Crystal; Symmetry; System; Theory; Result
WC-type MoN; P-6m2; +0.75% shear strain between [1-100] and [11-20]; PBEsol; "D(E) averaged from about 0.2 eV below to about 0.2 eV above EF 0.531 states/eV per atom; average Fermi velocity 6.422 10⁵ m/s; strain energy per atom 0.403 meV atom⁻¹; τ 1.750 GPa"
Cd3HgS3Te; R3m; -; r²SCAN+rVV10; formation energy -0.6 eV per atom
MgY2F8; C2/m; -; r²SCAN+D3(BJ)-ATM; calculated smallest valence-to-conduction band gap at the same k-point 8.221 eV
ScIn2N3; P-3m1; -2.25% biaxial strain in the (0001) plane; PBEsol; "strain energy per atom 17.53 meV atom⁻¹; mean in-plane stress σ∥ (positive = tensile) -10.43 GPa"